First-principles data

Compound & Symmetry & Case & Functional & Remark & Result & measured \\
\hline
rhombohedral BaSrO$_{2}$(11$\bar{2}$0) surface & No. 166 & 9.6 Å thin film & PBEsol & - & IP 2.8 eV & - \\
tetragonal W$_{2}$Ge$_{3}$ & No. 139 & neutral antisite germanium on the tungsten sublattice, 25-atom cell, Ge-rich growth conditions & SCAN & doubtful: it includes the strain energy of another functional's geometry & formation energy 2.4 eV & - \\
tetragonal NaBaInGa$_{2}$P$_{4}$ & No. 111 & - & LDA & doubtful & electronic DOS in a window of about ±0.4 eV centered on the Fermi energy 0.161 states/eV per atom & - \\
trigonal ScInAl$_{2}$N$_{4}$(11$\bar{2}$0) surface & No. 156 & 5.0 Å thin film & r2SCAN & - & IP 4.9 eV & - \\
trigonal MgZnO$_{2}$(11$\bar{2}$0) surface & No. 156 & 6.6 Å thin film & HSE06@PBE & - & E$_{vac}$ − E$_{CBM}$ 3.4 eV & - \\
β-NaFeO2-type MgSiN$_{2}$ & - & - & PBE+D3 & - & calculated band-gap energy 4.1 eV & band gap 5.6 eV (X-ray emission and absorption) \\
tetragonal YScN$_{2}$ & No. 123 & - & WC & doubtful: it includes the strain energy of another functional's geometry & E$_{f}$ -2.1 eV atom⁻¹ & - \\
tetragonal Na$_{2}$TaNbO$_{6}$ & No. 123 & - & PBE & - & V/N 13 A^3/atom & - \\
orthorhombic PtNiGeSi & No. 26 & - & PBEsol & - & lowest zone-center optical phonon frequency (negative if imaginary) 91.39 cm-1 & - \\
rhombohedral GeS(11$\bar{2}$0) surface & No. 160 & 15.0 Å thin film & PBEsol & - & mean NN distance 2.457 Å; geometric slab thickness excluding atomic radii 13.12 Å; minimum nearest-neighbour distance 2.378 Å & - \\
delta′-NbN & P63/mmc & (10-10) surface, 7.7 Å film & PBEsol & - & mean NN distance 2.134 Å; geometric slab thickness excluding atomic radii 6.402 Å; minimum nearest-neighbour distance 2.107 Å & - \\
α-ZrSi(010) surface & No. 62 & 5.7 Å thin film & rVV10 & - & electronic DOS in a window of about ±0.2 eV centered on the Fermi energy 0.432 states/eV per atom & - \\
rhombohedral PbHgTe$_{2}$ & No. 160 & 2D slab, 1-layer slab & r2SCAN+D3(BJ) & - & E$_{f}$ -0.1 eV atom⁻¹ & - \\
tetragonal CaPd$_{2}$Ge$_{2}$(100) surface & No. 139 & 8.7 Å thin film & PBE & - & mean NN distance 2.610 Å; geometric slab thickness excluding atomic radii 6.952 Å; minimum nearest-neighbour distance 2.472 Å & - \\
orthorhombic Cd$_{3}$ZnTe$_{2}$Se$_{2}$ & No. 35 & - & SevenNet-0 (machine-learned potential) & - & E$_{f}$ -0.6 eV atom⁻¹ & - \\
orthorhombic PtSi(100) surface & No. 62 & 8.4 Å thin film & optB88-vdW & doubtful: it includes the strain energy of another functional's geometry & surface energy per unit area 1.6 J m⁻² & - \\
NbWS2Te2 & P-6m2 & - & PBE+D3(BJ) & doubtful & electronic DOS in a window of about ±0.4 eV centered on the Fermi energy 0.530 states/eV per atom & - \\
Cd4Te3Se & P-43m & - & BLYP & - & calculated band-gap energy 0.6 eV & - \\
Hg2ZnSTe2 & Imm2 & (010) surface, 8.8 Å film & PBE+D3 & - & IP 4.6 eV & - \\
α-quartz GeO$_{2}$(0001) surface & - & 9.4 Å thin film & PBE & doubtful: it includes the strain energy of another functional's geometry & surface energy per unit area 1.1 J m⁻² & - \\
CrSb2 & Pnnm & (010) surface, 6.9 Å film & r2SCAN & not the ground state & electronic DOS in a window of about ±0.2 eV centered on the Fermi energy 0.439 states/eV per atom; spin polarization near E$_{F}$ 53.47 %; largest single-site spin moment (m$_{max}$) 3.546 μ_B & - \\
Ga2AlN3 & Cmc21 & neutral N vacancy (site 3 of 3), 24-atom cell, from the pure elements & PBE+D3(BJ) & doubtful: it includes the strain energy of another functional's geometry & formation energy 4.0 eV & - \\
wurtzite MgS & P63mc & (10-10) surface, 3.5 Å film & PBEsol & - & surface energy per unit area 0.5 J m⁻² & - \\
orthorhombic HfTiN(100) surface & No. 31 & 6.2 Å thin film & PBEsol & - & electron work function 3.3 eV & - \\